DFT results

rev-vdW-DF2//r2SCAN+rVV10 run on amorphous HfO2 with 6.7 OH per 100 Å² of surface, reaction O-H* + Hf(MeCp)2Me2 → O-Hf(MeCp)Me2* + MeCpH (Hf(MeCp)2Me2 = dimethylbis(methylcyclopentadienyl)hafnium) at a full inhibitor layer of butanethiol (bound by BuSH + OH* → C4H9S* + H2O; 3.3 per nm²), lateral cell area: 1.19 nm² (remark: not checked against measurements; a surface atom is drawn up, over an unknown barrier; one patch of a glass that a learned potential made) finished: reaction energy from the separated reactants to the adsorbed products = 1.83 eV
r2SCAN+rVV10//rev-vdW-DF2 run on surface dissociation step CH2OH* + * → HCHO* + H* on Al/Ir-terminated IrAl(110) (remark: the same calculation in rev-vdW-DF2 missed its lab check) finished: activation energy from the adsorbed reactant = 0.50 eV